Simulation summary

crystal, symmetry, system, functional, remark, surface energy [J/m^2]
orthorhombic Ag₂AsS₃, Imm2, "(010) surface plane, t_film = 11.4 Å", DFT-LDA, doubtful: it includes the strain energy of another functional's geometry, 0.3
Fe3CoNi, P4mm, "(110) surface, 3.5 Å film", SevenNet-0 (machine-learned potential), -, 1.7
V8Mo, I4/mmm, "(100) surface, 13.4 Å film", r2SCAN meta-GGA, -, 2.7
trigonal Cd₃MgSeTe₃, P3m1, "(112̄0) surface plane, t_film = 9.0 Å", HSE06 hybrid DFT, -, 0.2
trigonal PbRaTeO₆, P312, "(112̄0) surface plane, t_film = 11.0 Å", DFT (PBEsol), doubtful: the cell isn't fully relaxed, 0.9
tetragonal CuRuMo₂, P4mm, "(110) surface plane, t_film = 9.0 Å", DFT-LDA, doubtful: it includes the strain energy of another functional's geometry, 2.4
Sc2S3, C2/c, "(010) surface, 21.7 Å film", optB86b-vdW, doubtful: it includes the strain energy of another functional's geometry, 0.7
trigonal SnInSb, P3m1, "(112̄0) surface plane, t_film = 10.7 Å", DFT (PBEsol), -, 0.5
tetragonal Zn₂LaMg₂, I4/mmm, "(100) surface plane, t_film = 8.6 Å", PET-OMat-S (machine-learned potential), -, 0.8
monoclinic CuYBaSe₃, P2₁/m, "(010) surface plane, t_film = 6.1 Å", DFT (PBEsol), -, 0.8
orthorhombic CdCaBaAs₂, Cmc2₁, "(100) surface plane, t_film = 8.8 Å", r2SCAN meta-GGA, -, 0.9
Pd2Ni3GeSi3, Amm2, "(010) surface, 5.4 Å film", r2SCAN meta-GGA, doubtful: it includes the strain energy of another functional's geometry, 1.7
tetragonal Pb₂Lu, I4/mmm, "(110) surface plane, t_film = 10.9 Å", DFT (PBEsol), -, 0.7
TiNb2Ru3, P-3m1, "(10-10) surface, 3.8 Å film", SevenNet-0 (machine-learned potential), -, 1.9
orthorhombic Pd₄PtNb, Cmmm, "(100) surface plane, t_film = 5.9 Å", HSE06 hybrid DFT, doubtful: it includes the strain energy of another functional's geometry, 2.0
orthorhombic Zn₂BeS₃, Imm2, "(010) surface plane, t_film = 16.5 Å", r2SCAN meta-GGA, -, 0.6
tetragonal Fe₅Si, P4/mmm, "(101) surface plane, t_film = 10.6 Å", r2SCAN meta-GGA, -, 2.4
Nb4CrN5, I4/m, "(100) surface, 10.3 Å film", r2SCAN meta-GGA, -, 1.6
tetragonal IrO₂ (iridium(IV) oxide), P4₂/mnm, "(101) surface plane, t_film = 12.9 Å", DFT-LDA, doubtful: it includes the strain energy of another functional's geometry, 2.2
tetragonal Ir₂CaSiGe, P4/nmm, "(100) surface plane, t_film = 8.3 Å", HSE06 hybrid DFT, doubtful: it includes the strain energy of another functional's geometry, 1.4
tetragonal ZnCu₄La₅, P4/mmm, "(101) surface plane, t_film = 7.1 Å", vdW-DF, doubtful: it includes the strain energy of another functional's geometry, 1.2
tetragonal Sn₂NiAuBa, P4/nmm, "(100) surface plane, t_film = 9.4 Å", HSE06 hybrid DFT, doubtful: it includes the strain energy of another functional's geometry, 0.7
tetragonal Bi₂Sr₄O, I4mm, "(100) surface plane, t_film = 12.4 Å", r2SCAN meta-GGA, -, 0.8
Au2Cu2Sn, P4/mbm, "(100) surface, 10.4 Å film", HSE06 hybrid DFT, doubtful: it includes the strain energy of another functional's geometry, 0.9